{"formula": "GaB2P3O12", "sg": "I-4, #82", "xc": "r2SCAN", "density [g/cm³]": 3.00, "energy above competing phases [meV/atom]": 17, "cohesive energy [eV/atom]": 5.71}
{"formula": "MgHg5Cd2", "sg": "Amm2", "case": "no spin", "xc": "r2SCAN", "density [g/cm³]": 11.21, "cohesive energy [eV/atom]": 0.79, "states at Fermi level [per eV per atom]": 0.317}
{"formula": "Na2AuSb", "sg": "R3m", "xc": "r2SCAN+rVV10", "density [g/cm³]": 6.36, "energy above competing phases [meV/atom]": 47, "cohesive energy [eV/atom]": 2.68, "states at Fermi level [per eV per atom]": 0.02}
{"formula": "LiAgNb2O6", "sg": "Cc, #9", "xc": "r2SCAN+rVV10", "density [g/cm³]": 5.84, "energy above competing phases [meV/atom]": 26, "cohesive energy [eV/atom]": 5.99}
{"formula": "Ba3In2I8", "sg": "C2", "xc": "r2SCAN+rVV10", "density [g/cm³]": 4.94, "energy above competing phases [meV/atom]": 49, "cohesive energy [eV/atom]": 3.38}
{"formula": "Sr2PdTiO6", "sg": "P6_3/mmc, #194", "xc": "r2SCAN", "density [g/cm³]": 5.72, "energy above competing phases [meV/atom]": 4, "cohesive energy [eV/atom]": 5.48}
{"formula": "Ti2MoGe", "sg": "Fm-3m, #225", "xc": "r2SCAN", "density [g/cm³]": 7.15, "energy above competing phases [meV/atom]": 152, "cohesive energy [eV/atom]": 5.11, "states at Fermi level [per eV per atom]": 0.32}
{"formula": "WMo3Se2S6", "sg": "P-6m2, #187", "xc": "r2SCAN+D4", "density [g/cm³]": 6.05, "energy above competing phases [meV/atom]": 24}
{"formula": "Zn(OH)I", "sg": "Cc", "xc": "r2SCAN+rVV10", "density [g/cm³]": 4.04, "energy above competing phases [meV/atom]": 46, "cohesive energy [eV/atom]": 3.10}
{"formula": "half-Heusler lithium zinc phosphide", "xc": "r2SCAN", "density [g/cm³]": 3.77, "energy above competing phases [meV/atom]": 139, "cohesive energy [eV/atom]": 2.66}
{"formula": "GaAsH2Cl2", "sg": "Pmmn, #59", "xc": "r2SCAN+D4", "density [g/cm³]": 2.84, "energy above competing phases [meV/atom]": 6}
{"formula": "KCuIn2S4", "sg": "I-4, #82", "xc": "r2SCAN", "density [g/cm³]": 3.75}
{"formula": "Sr2BiTaO6", "sg": "P21/c", "xc": "r2SCAN", "density [g/cm³]": 7.47, "energy above competing phases [meV/atom]": 31, "cohesive energy [eV/atom]": 5.86}
{"formula": "ordered KMg0.5Hg3.5", "sg": "P4/mbm, #127", "xc": "r2SCAN", "density [g/cm³]": 8.96, "energy above competing phases [meV/atom]": 67, "cohesive energy [eV/atom]": 0.85, "states at Fermi level [per eV per atom]": 0.40}
{"formula": "Li2PtN", "sg": "P-3m1, #164", "xc": "r2SCAN", "density [g/cm³]": 7.44, "cohesive energy [eV/atom]": 3.83, "states at Fermi level [per eV per atom]": 0.217}
{"formula": "GaTaF6", "sg": "Fm-3m, #225", "xc": "r2SCAN", "density [g/cm³]": 3.26, "energy above competing phases [meV/atom]": 50, "cohesive energy [eV/atom]": 5.04}